{"compound": "O adatom on Ru(0001) precovered with 9.8 CO per nm²", "system": "1.02 nm² surface supercell", "method": "rev-vdW-DF2", "net Bader charge on the adsorbate [e]": -0.82, "work function change on adsorption [eV]": -0.06, "highest harmonic wavenumber of the adsorbate [cm-1]": 472}